Simulation summary

β-Si$_3$N$_4$(0001) (6.0 NH$_2$/nm², 6.0 NH/nm²), surface N atom (bonded to 2 Si, and to Zr of the adsorbate; 1.4 Å below the adsorbate-free surface's top heavy atom) beside the adsorbed product of the step N-H* + ZrCl4 → N-ZrCl3* + HCl, adsorbed at an areal density of 0.67/nm² | r2SCAN ΔSCF on r2SCAN+rVV10 geometries (remark: its lab check passed, but had no case like this; the product may have lower forms) | N 1s core-level binding energy (CLBE, from the surface's pre-adsorption vacuum level, aligned to one measured peak): 399.91 eV | N 1s core-level shift with respect to the substrate line: -0.51 eV | N 1s core-level shift excluding final-state screening, relative to the same line of the substrate: -0.25 eV | final-state contribution to the N 1s core-level shift relative to the substrate peak: -0.26 eV
α-cristobalite SiO$_2$(101) slab carrying 4.9 NH$_2$ per nm² of surface, surface N atom (bonded to H and Si, and to Si of the adsorbate; level with the adsorbate-free surface's top heavy atom) beside the adsorbed product of the step N-H* + SiMe3(NMe2) → N-SiMe3* + HNMe2, adsorbed at an areal density of 0.61/nm² | r2SCAN ΔSCF on r2SCAN+rVV10 geometries (remark: its lab check passed, but had no case like this; one of several forms of this termination; the surface is metastable, as it has a lower form; the product may have lower forms) | N 1s core-level binding energy (CLBE, from the surface's pre-adsorption vacuum level, aligned to one measured peak): 402.08 eV
bare Cu(111), N atom (bonded to 3 Si, and to Cu of the surface) of intact adsorbed trisilylamine, coverage 1.14 per nm² | r2SCAN ΔSCF on r2SCAN+rVV10 geometries (remark: its lab check passed, but had no case like this) | Fermi-referenced N 1s XPS binding energy calibrated to a single measured peak: 397.83 eV
hydroxyl-covered monoclinic HfO$_2$($\bar{1}$11) with OH densities of 2.3 nm⁻² (terminal) and 2.3 nm⁻² (bridging), N atom (in C9H24HfN3O3; bonded to 2 C and Hf, and to Hf of the surface; one of 2 alike) of the adsorbed product of the step O-Hf(NEtMe)3* + O3 → O-Hf(NEtMe)2(NMeCHMe-OOOH)* (earlier: Hf(NEtMe)4 binds at O-H and loses NEtMe as HNEtMe), adsorbed at an areal density of 0.76/nm² | HSE06 ΔSCF on r2SCAN+rVV10 geometries (remark: its lab check passed, but had no case like this; the product may have lower forms) | N 1s core-level binding energy (CLBE, from the surface's pre-adsorption vacuum level, aligned to one measured peak): 403.30 eV